tetragonal Mg3ScPt12 in No. 123, point defect Sc_Mg (q = 0) (site 1 of 2), cell size N_atoms = 32
functional: GGA-PBEsol
DOS within ~0.4 eV of EF: 0.717 states/eV per atom

Ti6In2N in P4/mmm, Pb substituting for In, 1 in 8
functional: HSE
DOS within ~0.4 eV of EF: 0.790 states/eV per atom

cubic ScPdNiGa in No. 216, point defect Hf_Sc, substituted fraction x = 1/8
functional: r²SCAN+SOC
DOS within ~0.4 eV of EF: 0.559 states/eV per atom

rhombohedral Y8CN3 in No. 166, point defect Y_i (q = 0), cell size N_atoms = 48
functional: GGA-PBEsol
DOS within ~0.4 eV of EF: 0.745 states/eV per atom